## amorphous InGaZnO4 (cooled at 270 K/ps), O atom (bonded to 2 In and 2 Zn; 3.75 Å from the defect) at interstitial H (charge +1; as a hydroxyl; nearest metals In at 2.6 Å, In at 2.7 Å, In at 2.8 Å, Ga at 2.8 Å and Zn at 2.9 Å)
HSE06 on r2SCAN geometries results
remark: such values missed their lab check; a learned potential made the glass; includes a lasting rearrangement of the glass
nuclear quadrupole coupling constant C_Q of ¹⁷O: 4.30 MHz